Simulation summary

TiHfSi2 (#26), point defect Ti_i[0], pure-element reservoirs, 32-atom supercell by LDA → defect formation enthalpy ΔHf 4.12 eV
SnSi7 (#35), point defect Cu_i[0], 24 atoms per supercell by LDA → calculated E_LUMO − E_HOMO 0.000 eV